| formula | space group | method | result |
|---|---|---|---|
| MnHfSnO6 | P4_2nm, no. 102 | r2SCAN+U | shortest Mn–O bond length 1.91 Å; shortest Sn–O bond length 2.06 Å; shortest Hf–O bond length 2.07 Å |
| LiMnP2O7 | C2 | r2SCAN+U | shortest P–O bond length 1.50 Å; shortest Mn–O bond length 1.89 Å; shortest Li–O bond length 1.98 Å |